{"compound": "CoPtPdNi", "space_group": "P4mm", "system": "(110) surface, 7.5 Å film", "method": "DFT (PBE)", "remark": "doubtful: it includes the strain energy of another functional's geometry", "surface energy [J m-2]": 2.13}
{"compound": "rhombohedral Ag (11-20) surface", "space_group": "R-3m, rhombohedral", "system": "slab thickness = 5.7 Å", "experimental value": "Ag (Fm-3m): mean surface energy = 1.14 J/m² (crystal-vapour)", "method": "DFT (PBEsol)", "surface energy [J m-2]": 1.19}
{"compound": "hcp Cd (0001) surface", "space_group": "P6_3/mmc, hexagonal", "system": "slab thickness = 16.9 Å", "experimental value": "Cd (phase not stated): mean surface energy = 0.67 J/m² (573 K)", "method": "DFT (PBEsol)", "surface energy [J m-2]": 0.34}
{"compound": "tetragonal CsK (110) surface", "space_group": "P4/mmm, tetragonal", "system": "slab thickness = 12.2 Å", "method": "DFT (PBEsol)", "surface energy [J m-2]": 0.09}